DFT results

When an O vacancy near the interface of SiO2 on the polar faces of 4H-SiC (0.7 Å into the amorphous SiO2 from interface 2, the C face, (000-1), of 4H-SiC against SiO2, at a site bonded to 1 C + 1 Si) is calculated with TASK (remark: one site in one model; one charge is only metastable; the same calculation in HSE06 missed its lab check), the Fermi level above the 4H-SiC VBM at which charge states +1 and 0 have equal formation energy is -0.74 eV and the Fermi level above the 4H-SiC VBM at which charge states 0 and -1 have equal formation energy is 3.55 eV.